Computed values

| Crystal | Space group | Case | Method | Result |
|---|---|---|---|---|
| Si₂Ti | Fddd, no. 70 | randomly placed interstitial H atoms, 11.9 for every 100 atomic sites of the perfect crystal | DFT (PBEsol) | ρ_calc 4.10 g cm⁻³; (V − V_perfect)/V_perfect at equal number of lattice sites (uncertainty ≥ 0.5 pp) 2.3 % |
| wurtzite-type ZnO with calcium substituted on 25% of the cation sites | - | fully relaxed Zn₃₆Ca₁₂O₄₈ supercell, one special quasi-random structure | r2SCAN+rVV10 | mass density ρ 4.872 g cm⁻³; ω_eff,⊥ of the polar phonons (⊥ c) 395 cm^-1; effective polar-mode frequency along the c-axis 332 cm^-1 |
| solid Ga(CH6N2)(Me)3 (CH6N2 has SMILES CNN) | - | molecular solid, space group: P21/c, formula units per primitive cell: 4 | rev-vdW-DF2 | ρ_calc 1.346 g cm⁻³; lattice parameter (unique axis) 7.080 Å; lowest zone-centre optical phonon wavenumber 21 cm^-1 |
| monoclinic (P21/c) Hf0.5Zr0.5O2 with S on 3.12% of the anion sites | - | fully relaxed Hf₁₆Zr₁₆O₆₂S₂ supercell, one special quasi-random structure | r2SCAN+rVV10 | mass density ρ 7.997 g cm⁻³; effective infrared-active mode frequency 335 cm^-1 |